DFT results

[RPBE on r2SCAN geometries] orthorhombic TiSi2 (titanium disilicide) (Cmcm), Sb_i diffusion, a < c < b (remark: not checked against measurements): Em along [001] = 2.22 eV, activation energy for migration within the (010) plane = 2.29 eV, upper limit on the migration energy for diffusion in all three dimensions = 3.60 eV, formation energy of the highest transition state for Sb migration, referenced to bulk Sb = 8.16 eV